When the thermal ALD cycle MoCl<sub>4</sub> → purge → SiH<sub>3</sub>N(CH<sub>3</sub>)<sub>2</sub> → purge for Mo<sub>5</sub>Si<sub>3</sub> on the Si-terminated (110) surface of Mo<sub>5</sub>Si<sub>3</sub> (doses: 10 Pa for 2 s then 100 Pa for 10 s, with 5 s purges) is calculated with a mean-field microkinetic model on r2SCAN+rVV10//rev-vdW-DF2 (worse than guessing on published processes) (remark: this model missed its lab check; some by-products' volatility is assumed; saturation is unsure, as dense layers rebuild the surface; self-limited growth, off the film's composition, with solid C favoured; the outcome rests on a by-product's vapour pressure, which is very unsure), the net Mo loading per cycle at T = 400 °C is 0.42 atoms/nm² and the net Si loading per cycle at T = 400 °C is 0.85 atoms/nm².